First-principles data

adsorbed SiN(C(CH3)(NCH3))(CH3) on the (0001) surface of cobalt was studied in rev-vdW-DF2, where its d(N_ads–Co_surf), shortest equals 2.03 Å, its d(Si_ads–Co_surf), shortest equals 2.17 Å, its longest C-N bond length in the adsorbate equals 1.47 Å, its length of the C–C bond in the adsorbed state equals 1.50 Å and its r(N–Si) within the adsorbate equals 1.76 Å.